Calculations on the hydrolytic scission of the Si–N linkage of Si(NHSiH3)3-NH2, a molecular model of silicon nitride, facilitated by 1,2-diaminoethane in aqueous medium (plus 3 explicit H2O, etchant conc. 1 M, proceeding associatively on a path other than the lowest found) with r2SCAN-D4/SMD//B3LYP-D4 (remark: this method missed its lab check; ωB97M-V's Si-N barriers are far below those from measured etch rates) yield a Gibbs energy barrier at 25 °C (largest rise from the reactants or any minimum reached first) of 61.2 kJ/mol.
With r2SCAN + Boltzmann transport with a constant relaxation time, we obtain for Cu4MgY [F-43m] (r²SCAN geometry) (remark: this method missed its lab check on Hall coefficients for a constant mean free path) an ordinary weak-field Hall coefficient at 295 K (negative if electron-like) of -1.08 ×10⁻¹⁰ m³/C.
With PBEsol on rescaled r2SCAN geometries, we obtain for a free-standing 1.22 nm diameter [0001] nanowire of ruthenium [P6_3/mmc] (37-atom repeat unit, axial transport at 300 K) (remark: not checked against measurements; functionals differ widely on its moments; the k-mesh may miscount a channel; another spin state competes) a ballistic conductance (Fermi level shifted by -0.2 eV) of 14.6 G₀, a ballistic conductance (Fermi level shifted by -0.1 eV) of 12.8 G₀, a ballistic conductance (Fermi level shifted by +0.1 eV) of 12.6 G₀ and a ballistic conductance (Fermi level shifted by +0.2 eV) of 15.1 G₀.
With r2SCAN+rVV10, we obtain for Ca+V co-substituted rocksalt AlN (cation-site fractions: 4.17% Ca, 2.08% V) (σ = 0, single SQS configuration, Al45Ca2VN48) (remark: this method missed its lab check) an energy relative to the wurtzite phase of 301.2 meV per formula unit.
Calculations on Si–N bond cleavage in the silicon oxynitride cluster model Si(OSiH3)(NH2)2-NHSiH3 by F⁻ in aqueous solution (1 M etchant, 3 more waters treated explicitly, associative channel) with LC-ωPBE-D3(BJ)/SMD//B3LYP-D4 (remark: this method missed its lab check; ωB97M-V's Si-N barriers are far below those from measured etch rates) yield a Gibbs energy barrier at 25 °C (largest rise from the reactants or any minimum reached first) of 85.3 kJ/mol and a log10 of the Eyring rate per bond in s⁻¹ (25 °C, 1 mol/L of etchant) of -2.2.
Calculations on the isolated neutral Ti–Cr diatomic system (lowest-energy state found, separate α and β spatial orbitals) with scalar-relativistic ωB97M-V (remark: unlike r2SCAN's) yield a net number of unpaired spins (0.2 Å apart) of 0.00, a net number of unpaired spins (0.7 Å apart) of 0.00 and a net number of unpaired spins (1.3 Å apart) of 0.00.
Calculations on an O atom (bonded to 1 In and 3 Zn at 1.95 to 2.27 Å) (the lower in coupling of 2 such) in amorphous In-Zn mixed oxide with a molar In-to-Zn ratio of 1:2 (undefected host, quenched structure no. 2) with HSE06 on r2SCAN geometries (remark: such values missed their lab check; a learned potential made the glass) yield a quadrupole coupling C_Q of ¹⁷O of -2.37 MHz.
With ωB97M-V//ωB97X-D3(BJ), we obtain for the gas-phase dissociation Mo(SiMe3)F5 → MoF5 + SiMe3 (remark: not checked against measurements; the neutral has a lower form) a bond dissociation energy at 0 K of 1.58 eV.
Calculations on the gas-phase reaction WF6 + Si(NH2)(OSiH3)3 → W(NHSi(OSiH3)3)F5 + HF (second reactant: a molecular model of an amino group on oxide; surface modeled: silicon oxynitride) with ωB97M-V//ωB97X-D3(BJ) (remark: not checked against measurements) yield a reaction enthalpy at 298 K of 40.0 kJ/mol, a Gibbs energy of reaction at 100 °C and 1 bar of 53.3 kJ/mol, a Gibbs energy of reaction at 200 °C and 1 bar of 57.7 kJ/mol, a Gibbs energy of reaction at 300 °C and 1 bar of 62.2 kJ/mol and a Gibbs energy of reaction at 400 °C and 1 bar of 66.7 kJ/mol.
Calculations on the point defect Rh_i in wurtzite gallium nitride [P6_3mc] (μ_tot(q = +1) = 2 μB, μ_tot(q = 0) = 1 μB) with HSE06 (remark: such values missed their lab check) yield a relaxation energy (charge +1, from the geometry of charge 0) of 0.85 eV and a relaxation energy (charge 0, from the geometry of charge +1) of 1.78 eV.
With optB88-vdW//rev-vdW-DF2, we obtain for L12 scandium trialuminide (remark: not checked against measurements) a harmonic free energy of formation at 200 °C of -0.458 eV/atom, a harmonic free energy of formation at 300 °C of -0.452 eV/atom and a harmonic free energy of formation at 400 °C of -0.446 eV/atom.
With rev-vdW-DF2, we obtain for the reaction SiClI2* → SiI2* + Cl* on Si-terminated hexagonal MoSi2(10-11) (remark: not checked against measurements; the surface itself rearranges) a reaction energy (each species adsorbed separately) of -0.74 eV.
Calculations on Si on C's site next to a vacancy of C in 4H-SiC [P63mc] (4H polytype, charge +2, on the C site with 4 Si at 1.89 Å) with r2SCAN (remark: leaves out electrons in basins with no nucleus) yield a Bader charge of Si (one atom 1.3 Å from the defect's centre) of 0.88 e, a Bader charge of Si (one atom 1.5 Å from the defect's centre) of 1.41 e, a Bader charge of Si (one atom 2.6 Å from the defect's centre) of 2.39 e, a Bader charge of Si (mean over 2 atoms 2.7 Å from the defect's centre, the lower in value of 2 sorts there) of 2.50 e, a Bader charge of Si (one atom 2.7 Å from the defect's centre, the higher in value of 2 sorts there) of 2.53 e and a Bader charge of C (mean over 2 atoms 2.7 Å from the defect's centre) of -2.69 e.
With r2SCAN+rVV10, we obtain for a wurtzite Al0.67Sc0.33N(0001) film sandwiched between Ti-terminated TiN(111) electrodes under short-circuit conditions (8 cation planes thick, ordered alloy with zigzag chains of the rarer cation, rock-salt TiN strained to fit the film, single domain, with 1/3 N added for each outermost cation at its top interface, polarized away from the top interface) (remark: not checked against measurements) a mean out-of-plane polar cation-anion offset in the bulk of 0.50 Å.
With r2SCAN, we obtain for an O vacancy in amorphous In-Ga-Zn oxide (In:Ga:Zn = 2:1:3) (162-atom sample no. 1, Fermi level at the conduction band minimum, against ½O2) (remark: a learned potential made the glass; not checked against measurements) a formation energy at the most stable site (charge +2) of 1.02 eV.
Calculations on SiH3F_ads → SiH2F_ads + H_ads on silicon-terminated Mo3Si(110) with harmonic transition-state theory on RPBE//rev-vdW-DF2 (remark: no saddle was found on the path) yield a log10 of the forward rate constant in s⁻¹ (200 °C) of 9.4, a log10 of the forward rate constant in s⁻¹ (300 °C) of 10.1, a log10 of the forward rate constant in s⁻¹ (400 °C) of 10.6 and a log10 of the reaction probability per collision from the gas (300 °C) of 0.0.
With rev-vdW-DF2, we obtain for COOH adsorbed on Mo(110) with an O precoverage of 6.2 nm⁻² (simulation cell of 1.12 nm² in the surface plane) a net Bader charge on the adsorbate of -0.64 e, a work function change on adsorption of 0.02 eV and a highest harmonic wavenumber of the adsorbate of 3415 cm-1.
With HSE06 at r2SCAN's lattice, we obtain for Sc on Hf's site next to interstitial H in HfZrO4 [Pc] (polar orthorhombic phase, Hf and Zr in alternate (001) planes, charge +1, C1 symmetry, local vibrational mode: the 2nd highest of 3, a bend or wag of H across its bond to O) a harmonic wavenumber of 999 cm-1.
Calculations on Li on Si's site in zinc-blende GeSi [F-43m] with HSE06 (remark: may be too deep; a charge may not be stable; a less sure level) yield a transition level above valence band (+1/0) of 0.05 eV and a transition level below conduction band (+1/0) of 1.04 eV.
With TASK, we obtain for H interstitial near the interfaces of HfO2 on SiO2 on Si(110) (2.3 Å into the amorphous HfO2 from interface 3, the second interface of SiO2 with HfO2, bonded to 1 O at charge +1, bonded to 3 Hf at charge -1) (remark: one site in one model; one charge is only metastable; the same calculation in HSE06 missed its lab check) a transition level above valence band of Si (0/-1) of -0.72 eV.
With PBE0-D3(BJ)//ωB97X-D3(BJ), we obtain for gaseous IrClBr2 (name: dibromochloroiridium) an electronic energy of the singlet relative to the triplet of 0.28 eV and an electronic energy of the quintet relative to the triplet of 0.34 eV.
With r2SCAN+rVV10, we obtain for rutile TiO2 with 2 Ga for Ti and 2 Sb for Ti in 8 formula units (lowest arrangement found, stress-free, space group Cmmm) (remark: not checked against measurements) an effective coordination number of Ga of 6, a largest displacement of Ga from its ideal site of 0.00 Å, a mean bond length of Sb of 1.981 Å, a shortest bond of Sb of 1.974 Å, an effective coordination number of Sb of 6 and a largest displacement of Sb from its ideal site of 0.00 Å.
Calculations on a metal with a share of the trapped electrons at an O vacancy holding one H (charge -1; with two electrons trapped on metals) in a-InGaZnO (In:Ga:Zn = 2:3:1) with HSE06 ΔSCF on r2SCAN geometries (remark: not checked against measurements; a learned potential made the glass; without the cell's charged background, about 0.2 eV higher per unit of positive charge; most sites may ionize in a larger cell; some sites include a lasting rearrangement of the glass; most sites are probably less stable than at charge +1) yield a core-level In 3d binding-energy shift (relative to its element's mean in the defect-free film, mean over 5 sites where that is In) of -0.33 eV, a core-level In 3d binding-energy shift (relative to its element's mean in the defect-free film, lowest of 5 sites where that is In) of -0.77 eV and a core-level In 3d binding-energy shift (relative to its element's mean in the defect-free film, highest of 5 sites where that is In) of 0.22 eV.
Calculations on scission of surface-bound CHCHCHCHCH into surface-bound CHCHCH and C2H2 on Cu(111) with rev-vdW-DF2 yield a C-C distance in the transition state (breaking bond) of 2.19 Å, a magnitude of the transition state's imaginary frequency (rigid slab) of 220 cm-1, a net Bader charge on the adsorbate in the transition state of -1.17 e and a zero-point correction to the forward barrier of -0.07 eV.
Calculations on CFI2⁺ formation from gas-phase CF2I2 (e⁻ + CF2I2 → CFI2⁺ + F + 2e⁻) with CCSD(T)//ωB97X-D3(BJ) yield a thermochemical threshold energy at 0 K of 12.33 eV.
With LAK on r2SCAN geometries, we obtain for a Ga atom (neighbours O at 1.81, 1.82, 1.88 and 1.90 Å; nearest metal Zn at 3.01 Å; 2.41 Å from the defect) at interstitial H (charge +1; as a hydroxyl; nearest metals Ga at 2.4 Å, Zn at 2.7 Å, Zn at 2.9 Å, Zn at 2.9 Å and Ga at 3.1 Å) in amorphous InGaZnO4 with a low mass density of 5.24 g cm⁻³ (remark: such values missed their lab check; a learned potential made the glass) a quadrupole coupling C_Q of ⁷¹Ga of -10.9 MHz and a field-gradient asymmetry η of 0.45.
Calculations on the electron-impact fragmentation of TaF5(NH3) gas into the anion TaF5⁻ and the cation NH3⁺ with PBE0-D3(BJ)//ωB97X-D3(BJ) (remark: not checked against measurements) yield a thermochemical threshold energy at 0 K of 10.19 eV.
With HSE06, we obtain for the point defect Y_Li in ferroelectric lithium niobate a zero phonon line (hole capture at charge +1) of 4.54 eV, a relaxation energy (hole capture at charge +1) of 0.51 eV, a mean phonon energy (hole capture at charge +1) of 56 meV, a lower bound on the Huang Rhys factor (hole capture at charge +1) of 9.1, a classical barrier to nonradiative capture (hole capture at charge +1) of 7.97 eV and an emission peak if radiative (hole capture at charge +1) of 4.03 eV.
Calculations on the electron-induced dipolar dissociation of gaseous TaOI2 into I⁻ and TaOI⁺ with ωB97M-V//ωB97X-D3(BJ) (remark: not checked against measurements) yield a thermochemical threshold energy at 0 K of 8.52 eV.
Calculations on the gas-phase dissociative ionization e⁻ + HfFCl2 → HfCl2 + F⁺ + 2 e⁻ with B2GP-PLYP-D3(BJ)//ωB97X-D3(BJ) (remark: not checked against measurements; spin-contaminated) yield a thermochemical threshold energy at 0 K of 24.17 eV.
With DD-PBE0 on HSE06 geometries, we obtain for the point defect Zn_Si in beta-silicon nitride (charge -1, spin 1/2, about Cs symmetry, nucleus: Zn with 4 N at 1.91 to 1.99 Å, part of the defect, 1.99 Å from the atom with the most spin) a quadrupole coupling eQVzz/h of ⁶⁷Zn of 16.1 MHz and a net spin on the atom (in its Voronoi cell) of 0.008 electrons.
Calculations on the elementary step CH4* + * → CH3* + H* on Ir(111) with harmonic transition-state theory on RPBE//rev-vdW-DF2 yield a log10 of the forward rate constant in s⁻¹ (200 °C) of 2.3, a log10 of the forward rate constant in s⁻¹ (300 °C) of 3.7, a log10 of the forward rate constant in s⁻¹ (400 °C) of 4.8, a log10 of the backward rate constant in s⁻¹ (300 °C, per site at unit coverages) of 7.0 and a log10 of the reaction probability per collision from the gas (300 °C) of -9.8.